Computed values

ordered Sc$_{0.8}$Ga$_{0.2}$N [Immm, orthorhombic]
functional: PET-OMAD-S (machine-learned potential)
atomic volume: 10.8 Å^3/atom